{"compound": "ordered TaW0.5Mo0.5C2", "space_group": "Amm2", "method": "PBEsol", "elastic Debye temperature θD [K]": 580.9}
{"compound": "CaZr2TeO8", "space_group": "Cmmm", "system": "+1.5% biaxial strain in the (001) plane", "method": "PBEsol", "computed bandgap [eV]": 1.94}
{"compound": "MgRa2F6", "space_group": "I4/mmm", "method": "r2SCAN", "V/N [Å3/atom]": 15.8}
{"compound": "MgTiF6", "space_group": "C2/m", "method": "PBEsol", "V/N [Å3/atom]": 14.3}